crystal & system & method & remark & result \\
\hline
Al(CH$_3$CH(CH$_2$)CH$_3$)2I* → Al(CH$_3$CH(CH$_2$)CH$_3$)I* + CH$_3$CH(CH$_2$)CH$_3$* on the Al-terminated Al$_3$Ti(110) surface & - & rev-vdW-DF2 & this method puts whole depositions too far uphill & reaction energy relative to isolated adsorbed species, without coadsorbate interactions -0.29 eV \\
amorphous In-Ga-Zn oxide (In:Ga:Zn = 5:1:3) & Zn atom (bonded to 4 O; 3.73 Å from the defect) at an O vacancy holding one H (charge +1; as H on metal; the missing O was bonded to 2 In, 1 Ga and 1 Zn; nearest metals In at 2.0 Å, In at 2.2 Å, Zn at 2.5 Å, Ga at 2.8 Å and Zn at 3.6 Å) & HSE06 on r2SCAN geometries & such values missed their lab check; a learned potential made the glass; the structure isn't a minimum in HSE06 & ⁶⁷Zn NMR quadrupolar coupling parameter C_Q 18.2 MHz \\
neutral As atom interacting with a neutral In atom in vacuum & head-on approach along the lowest potential curve found, at the stated c.m. energy & scalar-relativistic MP2 & not checked against measurements & minimum interatomic separation R$_{min}$ in a collision at 1 eV 1.935 Å; minimum interatomic separation R$_{min}$ in a collision at 3 eV 1.818 Å; minimum interatomic separation R$_{min}$ in a collision at 10 eV 1.617 Å; minimum interatomic separation R$_{min}$ in a collision at 30 eV 1.385 Å; minimum interatomic separation R$_{min}$ in a collision at 100 eV 1.121 Å; minimum interatomic separation R$_{min}$ in a collision at 300 eV 0.895 Å \\
electron-impact cracking of LaCl$_3$(PH$_3$) gas to LaCl$_2$(PH$_3$)⁺ + Cl + 2e⁻ & - & ωB97M-V//ωB97X-D3(BJ) & not checked against measurements & 0 K thermochemical limit for the reaction 10.80 eV \\
zero-bias junction of FE Hf$_{0.5}$Zr$_{0.5}$O$_2$(001) (Pca2_1) with Ti-terminated TiN(111) on both sides & 8 cation planes thick, ordered alloy, rock-salt TiN strained to fit the film, abrupt single-domain model, polarization counted from cubic fluorite, polarized from bottom to top, with one O vacancy between cation planes 3 and 4 from the bottom, on a site that is fourfold in the bulk, one per 79 Å², neutral cell & PBEsol with a finer k-mesh on r2SCAN+rVV10 geometries & not checked against measurements; the film became distorted at an interface & uncorrected E$_{form}$ per vacancy with μ set by O$_2$ at 0 K 6.09 eV \\
fluorinated α-Al$_2$O$_3$ (0001) surface with an F coverage of 10.2 nm⁻² & ligand transfer F* + Hacac → acac* + HF, which hands acac to a top Al atom (originally bonded to 2 O and 2 F), surface area of 1.37 nm² per cell & ωB97M-V//r2SCAN+rVV10 & not checked against measurements; the starting site has a lower form & pre-reaction adsorption energy, negative for a bound state -1.92 eV; ΔE (separated reactants → separated products) -1.34 eV; reaction energy from the separated reactants to the adsorbed products, before desorption -1.80 eV; desorption energy of the product molecule 0.46 eV \\
threefold-coordinated Si with two O and one Si neighbours and an unpaired dangling bond, near the SiO$_2$/Si(110) interface & 1.4 Å into the amorphous SiO2 from interface 1, total charge +1, reaction: Si-H → bare Si + H in a nearby bond & HISS & one path at one site in one model; the same calculation in HSE06 missed its lab check & activation energy for the reverse reaction, E$_a$,r 0.65 eV \\
a 4-layer stack of WSe2 in AbA BcB AbA BcB stacking & sites lettered from the bottom, anions in capitals & r2SCAN+rVV10 & not checked against measurements & difference in mean electrostatic potential at the atomic sites (layer 2 minus layer 1, counted from the bottom) -38.4 mV; sheet density of electrons donated by layer 1 to layer 2 above 1.35 ×10¹² cm⁻²; difference in mean electrostatic potential at the atomic sites (layer 3 minus layer 2, counted from the bottom) 45.9 mV; sheet density of electrons donated by layer 2 to layer 3 above -1.46 ×10¹² cm⁻²; difference in mean electrostatic potential at the atomic sites (layer 4 minus layer 3, counted from the bottom) -53.2 mV; sheet density of electrons donated by layer 3 to layer 4 above 1.49 ×10¹² cm⁻² \\